crystal	system	method	Bader charge of Au [e]
single Au adatom on a free-standing pristine 1T-HfSe<sub>2</sub> monolayer	at its energetically most favourable site	r2SCAN+rVV10	-0.23